Computed values

2D SiTe (monolayer, SnS prototype), lowest form kept from a search in a 2×2 cell, on the polar form's lattice, space group Pmn21 / r2SCAN+rVV10 (remark: not checked against measurements; only roughly relaxed, and may have returned to the polar or another known form) / magnitude of the vacuum-level offset between its two sides: 0.00 V / thickness d (outermost atomic plane to outermost atomic plane): 2.86 angstrom
an α-In2Se3-type monolayer of Ga2SeTe2 (Se-Ga-Te-Ga-Te from the bottom), the polar form is the one with its fourfold metal below, lowest form kept from a search in a 2×2 cell, on the polar form's lattice, space group P1 / r2SCAN+rVV10 (remark: not checked against measurements; rough, as the gap is nearly or fully closed; the polar form is unstable; only roughly relaxed, and may have returned to the polar or another known form) / magnitude of the vacuum-level offset between its two sides: 0.18 V / thickness d (outermost atomic plane to outermost atomic plane): 8.40 angstrom